{"compound": "hexagonal titanium aluminum nitride Ti₂AlN", "space_group": "No. 194", "system": "bound F–vacancy pair, with the vacancy on the Al site,, F in 3-fold Ti coordination", "method": "RPBE on rescaled r2SCAN geometries", "remark": "not checked against measurements", "binding energy of interstitial F to the vacancy (positive if they attract, without zero-point energy) [eV]": 1.93, "binding energy of interstitial F to the vacancy (positive if they attract, with zero-point energy from r2SCAN) [eV]": 1.91}
{"compound": "the reaction Ir(MeCp)(chd)(g) + 41/3 O2(g) → Ir(s) + 12 CO2(g) + 25/6 H2(g) + 10/3 H2O(g)", "system": "chd: 1,3-cyclohexadiene", "method": "CCSD(T) with measured sublimation enthalpies", "reaction enthalpy at 298 K [eV]": -59.00}
{"compound": "protolytic elimination of CH₄ from BCl(CH₃)₂ + HCl to form BCl₂CH₃ in the gas phase", "method": "ωB97M-V//ωB97X-D3(BJ)", "remark": "this method missed its lab check on activation energies", "activation enthalpy at 298 K (from separated reactants, singlet path) [kJ/mol]": 105.5}
{"compound": "HfZrO4", "space_group": "Pc", "system": "Sc on Hf's site, polar orthorhombic phase, Hf and Zr in alternate (001) planes, charge 0, spin 1/2, about C1 symmetry, nucleus: O with 2 Zr at 2.11 to 2.22 Å, 1 Hf at 2.12 Å and 1 Sc at 2.32 Å, 2.77 Å from the atom with the most spin", "method": "r2SCAN on HSE06 geometries", "remark": "a lower, rearranged state exists", "quadrupole coupling eQVzz/h of ¹⁷O [MHz]": -1.56, "net spin on the atom (in its Voronoi cell) [electrons]": 0.023}
{"compound": "elementary step SiHCl₃(ads) → SiHCl₂(ads) + Cl(ads) on CH₂CHCH₂-precovered (2.9 nm⁻²) δ-Ni₂Si(100) with Ni termination, indexed in the b < a < c setting", "system": "in-plane cell area 1.05 nm²", "method": "optB88-vdW//rev-vdW-DF2", "remark": "not checked against measurements; the layer rearranges into a higher form than its reference, and a lower one may exist; a pose with a barely broken bond is lower; an adsorbed state may be short-lived", "reaction energy (each species adsorbed separately) [eV]": -0.62}
{"compound": "bare Mo(110)", "system": "C atom (bonded to H, 2 C and Ru, and to Mo of the surface; C-C 1.43 to 1.50 Å, C-Ru 2.25 Å, C-surface Mo 2.55 Å) of intact adsorbed (benzene)(1,3-cyclohexadiene)ruthenium, coverage 0.89 per nm²", "method": "r2SCAN ΔSCF on r2SCAN+rVV10 geometries", "remark": "its lab check passed, but had no case like this; partly dissociated, with a bond stretched by over 18%", "core-level C 1s binding energy (from the Fermi level, calibrated to one measured line) [eV]": 284.39}
{"compound": "a-InGaO (In:Ga = 2:1)", "system": "In atom (bonded to 6 O; 2.59 Å from the defect) at an O vacancy holding two H (charge +2; as one H on metal and a hydroxyl; the missing O was bonded to 4 In; nearest metals In at 2.1 Å, In at 2.2 Å, In at 2.5 Å, In at 2.6 Å and Ga at 3.6 Å)", "method": "HSE06 on r2SCAN geometries", "remark": "such values missed their lab check, which had only other elements; a learned potential made the glass", "quadrupole coupling C_Q of ¹¹⁵In [MHz]": -260}
{"compound": "wurtzite zinc oxide", "space_group": "No. 186", "system": "Pb_Zn, overall spin moment 1 μB when the defect charge is +1, 0 μB when it is 0", "method": "HISS", "remark": "such values missed their lab check", "vertical emission energy if radiative (electron capture at charge +1) [eV]": 0.60, "vertical photoionization energy (electron release from charge 0) [eV]": 2.41, "vertical emission energy if radiative (hole capture at charge 0) [eV]": 1.05, "vertical photoionization energy (hole release from charge +1) [eV]": 2.86}
{"compound": "cubic rhodium aluminide", "space_group": "No. 221", "system": "Pd_Rh", "method": "RPBE on r2SCAN geometries", "remark": "not checked against measurements", "solution energy (against bulk Pd and bulk Rh) [eV]": 0.74}
{"compound": "clean AlN(0001̄) with a 2×2 Al-adatom reconstruction", "system": "reaction C3H8(g) → CH(CH3)2* + H* (dissociative adsorption; CH(CH3)2 goes to the Al adatom and H to the N rest atom) at an adatom and the nearest rest atom (bare Al and bare N), A = 1.00 nm² per surface cell", "method": "rev-vdW-DF2//r2SCAN+rVV10", "remark": "not checked against measurements", "adsorption energy before reaction (negative if bound) [eV]": -0.52, "reaction energy (from the separated reactants to the product) [eV]": -2.15}
{"compound": "a-GaZnO (Ga:Zn = 2:1)", "system": "Ga atom (bonded to 4 O at 1.83 to 1.86 Å), quenched structure 6, no defects", "method": "HSE06 on r2SCAN geometries", "remark": "such values missed their lab check; a learned potential made the glass", "quadrupole coupling C_Q of ⁷¹Ga [MHz]": 18.8}
{"compound": "hexagonal ruthenium", "space_group": "No. 194", "system": "unsupported 1.17-nm-thick nanosheet with (101̄0) faces, made, ordered fluorine adlayer of 8.7 atoms per nm² on top of a slab of 10 atomic layers, each face cut at a plane of ruthenium 0.78 Å above the next plane", "method": "RPBE on rescaled r2SCAN geometries", "remark": "this method missed its lab check on elements' work functions", "work function (mean of the top and bottom faces) [eV]": 5.44}
{"compound": "amorphous Na₂Si₂O₅ network", "system": "reaction Na-O + NH3 → Na-NH2 + H-O of one molecule with one Na-O bond, at a representative 2.28 Å Na–O bond, with the attacked Na coordinated by 5 O, and the leaving O by 1 Si and 3 Na at 86°, 99° and 134° to that bond", "method": "rev-vdW-DF2 on r2SCAN+rVV10 geometries", "remark": "barely checked against measurements; a learned potential made the glass; other bonds change too; probably about 0.2 eV too low, to judge by coupled cluster on molecules; the search is unsure in glasses with a metal; includes the molecule's move from another atom, where it may react more easily", "activation barrier (from the molecule's lowest state beside the bond) [eV]": 1.55}
{"compound": "InGaZnO4", "space_group": "P2/m", "system": "Li on Zn's site next to N on O's site, with its cations ordered, on the O site with 2 Ga + 2 Zn neighbours at a mean 2.03 Å, net spin 2 μB at charge +2 and 1 μB at charge +1, in a metastable form at charge +1", "method": "HSE06 + one-dimensional multiphonon theory", "remark": "one charge is never the lowest (negative U); from an extrapolated curve; near or past the s-wave limit, so it only shows fast capture; depends on where the coupling is taken; such values missed their lab check badly, and real capture can be far faster", "direct multiphonon capture cross-section at 300 K (electron capture at charge +2) [cm²]": 8.3e-13, "direct multiphonon capture cross-section at 150 K (electron capture at charge +2) [cm²]": 1.3e-12, "direct multiphonon capture cross-section at 450 K (electron capture at charge +2) [cm²]": 6.1e-13, "direct multiphonon capture coefficient at 300 K (electron capture at charge +2) [cm³/s]": 1.9e-05, "activation energy of the capture cross-section near 300 K (electron capture at charge +2) [eV]": -0.02}
{"compound": "bilayer of H-MoSTe (S-Mo-Te from the bottom) in AbA AcA stacking", "system": "sites labeled bottom to top, uppercase for anions and lowercase for cations", "method": "HSE06-D3(BJ) on r2SCAN+rVV10 geometries", "remark": "not checked against measurements; rough, as the gap is nearly or fully closed; sensitive to the layer spacing, which this method didn't relax", "energy relative to AbA BaB stacking [meV per unit cell]": 143.85}
{"compound": "zinc blende ZnSe", "system": "In_Zn–Cl_Se pair, most favourable atomic arrangement for each defect charge", "method": "DD-r2SCAN", "remark": "not checked against measurements", "relaxation volume (charge 0) [Å³]": 11.4, "slope of the formation energy with tensile biaxial strain in the (001) plane (charge 0, minimum over orientations) [meV/%]": -80, "slope of the formation energy with tensile biaxial strain in the (001) plane (charge 0, maximum over orientations) [meV/%]": 42, "slope of the formation energy with tensile strain under uniaxial stress along [110] (charge 0, minimum over orientations) [meV/%]": -46, "slope of the formation energy with tensile strain under uniaxial stress along [110] (charge 0, maximum over orientations) [meV/%]": 59}
{"compound": "chlorinated rutile TiO2(110), with 2.6 terminal Cl and 2.6 bridging Cl per nm²", "system": "surface Ti atom (bonded to 5 O, and to O of the adsorbate; 2.5 Å below the adsorbate-free surface's top heavy atom) beside intact adsorbed HCOOH, adsorption density 0.87 nm⁻²", "method": "r2SCAN on r2SCAN+rVV10 geometries", "Bader charge of Ti (ground state) [e]": 2.35}
{"compound": "film of SiO₂ on (001) Si₀.₅Ge₀.₅ fully strained to Si", "system": "O atom (bonded to 2 Si at 1.61 to 1.65 Å with an angle of 125°; 2.4 Å from the defect's centre; 3.6 Å into the amorphous SiO2 from the interface) at interstitial H (charge -1; 2.0 Å into the amorphous SiO2 from the interface) in a stack", "method": "PBEsol ΔSCF on HSE06 geometries", "remark": "atoms' shifts narrowly missed their lab check; one small model of the interface; the alloy is an ordered stand-in", "core-level O 1s binding-energy shift (relative to the same atom without the defect) [eV]": -0.51, "initial-state part of the O 1s shift (relative to the same atom without the defect) [eV]": -0.75, "final-state (screening) part of the O 1s shift (relative to the same atom without the defect) [eV]": 0.24}
{"compound": "protolytic elimination of CH₄ from Si(CH₃)₄ + HI to form SiI(CH₃)₃ in the gas phase", "method": "r2SCAN-D4//ωB97X-D3(BJ)", "remark": "the same calculation in ωB97M-V missed its lab check on activation energies", "activation enthalpy at 298 K (from separated reactants, singlet path) [kJ/mol]": 123.0}
{"compound": "heavily scandium-doped GaN (P63mc, 6.25% of the gallium replaced, 2.7×10²¹ dopant atoms/cm³)", "system": "neutral dopants in a periodic supercell, undoped r2SCAN lattice parameters, without SOC", "method": "LAK on r2SCAN geometries", "remark": "not checked against measurements", "number of free carriers per dopant in the host's bands": 0.00}
{"compound": "4H-silicon carbide", "system": "Va_Si–Va_C pair, most favourable atomic arrangement for each defect charge", "method": "r2SCAN", "remark": "the spin is unsure; not checked against measurements", "relaxation volume (charge +1, Fermi level at the valence band top) [Å³]": 0.5, "relaxation volume (charge +1, Fermi level at the conduction band bottom) [Å³]": 0.9, "slope of the formation energy with tensile biaxial strain in the (001) plane (charge +1, Fermi level at the valence band top) [meV/%]": 37, "slope of the formation energy with tensile strain under uniaxial stress along [100] (charge +1, Fermi level at the valence band top, minimum over orientations) [meV/%]": -6, "slope of the formation energy with tensile strain under uniaxial stress along [100] (charge +1, Fermi level at the valence band top, maximum over orientations) [meV/%]": 25}
{"compound": "interstitial-type H defect near the interface of a monoclinic ZrO₂(001) layer on non-crystalline SiO₂", "system": "6.3 Å into a-SiO₂ from interface 1, 1 O neighbours at q = +1, 1 Si neighbours at q = -1, EF = E_VBM(m-ZrO₂), vs. H₂ molecules", "method": "HSE06", "remark": "one site in one model; its depth differs with its charge; not checked against measurements", "formation energy (charge +1) [eV]": -2.29}
{"compound": "α-cristobalite SiO₂(101) surface with 4.9 single silanol groups per nm²", "system": "band of the O-H stretch of weakly hydrogen-bonded OH bonded to Si (the lower in wavenumber of 2 such; 3 modes per cell) at the reacting site before the step O-SiMe3* + BCl3 → O-BCl2* + SiMe3Cl (earlier: SiMe3(NMe2) binds at O-H and loses NMe2 as HNMe2), in-plane cell area of 1.6 nm²", "method": "r2SCAN+rVV10", "remark": "such values missed their lab check in r2SCAN+rVV10", "harmonic wavenumber of the band's lowest mode [cm-1]": 3689, "harmonic wavenumber of the band's highest mode [cm-1]": 3697}
{"compound": "insertion reaction SiF₄ + GeH₂ → GeH₂FSiF₃ in the gas phase", "method": "transition-state theory with Eckart tunneling on CCSD(T)//ωB97X-D3(BJ)", "remark": "the same calculation in ωB97M-V missed its lab check on rates; may be far slower at low pressure; its basis overbinds saddles with such heavy atoms, so the barrier is probably too low", "log10 of the rate constant in cm³ molecule⁻¹ s⁻¹ (100 °C, high-pressure limit)": -21.3, "log10 of the rate constant in cm³ molecule⁻¹ s⁻¹ (200 °C, high-pressure limit)": -19.5, "log10 of the rate constant in cm³ molecule⁻¹ s⁻¹ (300 °C, high-pressure limit)": -18.3, "log10 of the rate constant in cm³ molecule⁻¹ s⁻¹ (400 °C, high-pressure limit)": -17.4}